1. GeSb2Se2Te2 (space group R3m, No. 160), point defect Zn_Sb (next to 6 Se), site fraction 1/8: rVV10 a-axis lattice constant 4.183 Å, lattice parameter c 40.91 Å, ⟨d_NN⟩ (dopant site, 6-fold coordination) 2.967 Å, atomic volume change ΔΩ/Ω_0 -1.424 %